Crystal, Space group, Case, Theory, Remark, Surface energy σ [J/m2]
platinum ditelluride, P-3m1, "(10-10) face, 3.5 Å thick film", DFT-PBEsol, -, 0.42
Ga2NP, P3m1, "(11-20) face, 7.0 Å thick film", PBE+D3(BJ), doubtful: it includes the strain energy of another functional's geometry, 0.61
FeVSi2, P21, "(100) face, 4.6 Å thick film", DFT-PBEsol, doubtful, 2.19
B2 IrAl, -, "(110) face, 10.5 Å thick film", DFT (LDA), -, 2.18